Computed values

Crystal; Symmetry; Theory; Minimum first-shell coordination distance d_min of As [Å]; Longest As bond length in the first coordination shell [Å]
BaMnAsCl; Cm; rev-vdW-DF2; 2.556; 2.608
ordered NbAs0.5P0.5; Pc; r2SCAN meta-GGA; 2.580; 2.605
In5GaAsP2Sb3; Pm; GGA-PBEsol; 2.634; 2.665
FeAs4; C2/c; GGA-PBEsol; 2.301; 2.550
Sb2AsPF; C2/m; PBE+D3(BJ); 2.472; 2.718
Nb6AsP5; C2; GGA-PBE; 2.575; 2.607
ordered AlP0.5As0.5; Pm; GGA-PBE; 2.445; 2.479
AgCuMn2As2; Pm; GGA-PBE; 2.416; 2.856